Sn3S2Se4 [P3m1], +1% uniaxial strain along [0001] by r2SCAN+D3(BJ) → avg. transverse strain εT -0.073 %
tetragonal ordered AlSb0.5As0.5 [P4/mmm], -1.2% uniaxial strain along [110] by r2SCAN → avg. transverse strain εT 0.299 %
AgAlTe2 [I-42d], -0.8% uniaxial strain along [110] by r2SCAN → avg. transverse strain εT 0.269 %
tetragonal YSc2InN [P4/mmm], +1.5% uniaxial strain along [110] by r2SCAN → avg. transverse strain εT -0.221 %